formula & case & theory & remark & result \\
\hline
clean W(110) & reaction [C2H3O2]* + Zr(NMe2)4 → NMe2* + [C2H3O2]Zr(NMe2)3* (Zr(NMe2)4 = tetrakis(dimethylamido)zirconium) at a full inhibitor layer of acetic acid (bound by AcOH → C2H3O2* + ½ H2; 7.4 per nm²), less one molecule per cell,, 1.48 nm² cell & optB88-vdW//r2SCAN+rVV10 & not checked against measurements; from a constrained structure, not a true saddle & ΔE‡ relative to the separated reactants 4.56 eV; ΔE‡ (from the adsorbed state) 5.29 eV \\
bare Ru(0001) & reaction Ti(NMe2)4 → C8H23N4Ti* + H* (by C-H scission; Ti(NMe2)4 = tetrakis(dimethylamido)titanium) at a full inhibitor layer of (dimethylamino)trimethylsilane (bound by SiMe3(NMe2) → SiC5H14N* + ½ H2; 1.9 per nm²), 1.57 nm² cell & rev-vdW-DF2//r2SCAN+rVV10 & not checked against measurements; the inhibitors move aside, over an unknown barrier & ΔE‡ relative to the separated reactants 0.91 eV; ΔE‡ (from the adsorbed state) 1.49 eV; inhibitor-induced shift in transition-state energy (inhibited minus uninhibited surface, each at its best site) 3.55 eV; energy of the adsorbed products relative to the separated reactants 0.38 eV \\
amorphous Al$_{2}$O$_{3}$ with 7.2 OH/nm² & reaction AlMe3 → AlMe2* + Me* (AlMe3 = trimethylaluminium) at a full inhibitor layer of (dimethylamino)trimethylsilane (bound by SiMe3(NMe2) + H* → SiC3H9* + C2H7N; 2.7 per nm²), less one molecule per cell,, 1.11 nm² cell & ωB97M-V//r2SCAN+rVV10 & not checked against measurements; from a constrained structure, not a true saddle; one patch of a glass that a learned potential made; the slab has a lower form & ΔE‡ relative to the separated reactants 0.14 eV; ΔE‡ (from the adsorbed state) 1.96 eV; inhibitor-induced shift in transition-state energy (inhibited minus uninhibited surface, each at its best site) 1.43 eV \\
amorphous SiO$_{2}$ with 4.1 OH/nm² & reaction O-H* + Ru(tmm)(CO)3 → O-Ru(CO)3(tmm·H)* (Ru(tmm)(CO)3 = tricarbonyl(trimethylenemethane)ruthenium) at a full inhibitor layer of (3-aminopropyl)triethoxysilane (bound by APTES + H* → SiC7H18NO2* + C2H6O; 1.4 per nm²), less one molecule per cell,, 1.45 nm² cell & optB88-vdW//r2SCAN+rVV10 & not checked against measurements; from a constrained structure, not a true saddle; one patch of a glass that a learned potential made; the slab has a lower form & ΔE‡ relative to the separated reactants 0.40 eV; ΔE‡ (from the adsorbed state) 1.38 eV; inhibitor-induced shift in transition-state energy (inhibited minus uninhibited surface, each at its best site) 0.50 eV \\
amorphous Si3N4 with 4.3 NH2 and 4.3 NH per nm² & reaction N-H* + HfCp(NMe2)3 → N-Hf(C5H5)(NMe2)2* + HNMe2 (HfCp(NMe2)3 = (cyclopentadienyl)tris(dimethylamido)hafnium) at a full inhibitor layer of butylamine (bound by BuNH2 → C4H11N*; 1.7 per nm²), less one molecule per cell,, 1.16 nm² cell & ωB97M-V//r2SCAN+rVV10 & not checked against measurements; its edge-sharing tetrahedra may be unusually reactive; one patch of a glass that a learned potential made; the slab has a lower form & ΔE‡ relative to the separated reactants -0.24 eV; ΔE‡ (from the adsorbed state) 1.07 eV; inhibitor-induced shift in transition-state energy (inhibited minus uninhibited surface, each at its best site) 0.30 eV; E(separated products) − E(separated reactants) -1.00 eV \\
amorphous HfO2 with 6.7 OH per nm² & reaction O-[C3H9Si]* + Hf(NMe2)4 → O-Hf(NMe2)3* + [C3H9Si]NMe2 (Hf(NMe2)4 = tetrakis(dimethylamido)hafnium) at a full inhibitor layer of (dimethylamino)trimethylsilane (bound by SiMe3(NMe2) + H* → SiC3H9* + C2H7N; 2.5 per nm²), less one molecule per cell,, 1.19 nm² cell & r2SCAN+rVV10 & not checked against measurements; from a constrained structure, not a true saddle; one patch of a glass that a learned potential made; other bonds change too & ΔE‡ relative to the separated reactants 0.44 eV; ΔE‡ (from the adsorbed state) 1.48 eV \\
clean Cu(111) & reaction [C5H7O2]* + Zr(NMe2)4 → NMe2* + [C5H7O2]Zr(NMe2)3* (Zr(NMe2)4 = tetrakis(dimethylamido)zirconium) at a full inhibitor layer of acetylacetone (enol) (bound by Hacac → C5H7O2* + ½ H2; 2.7 per nm²), less one molecule per cell,, 1.48 nm² cell & r2SCAN+rVV10 & not checked against measurements; from a constrained structure, not a true saddle & ΔE‡ relative to the separated reactants -1.36 eV \\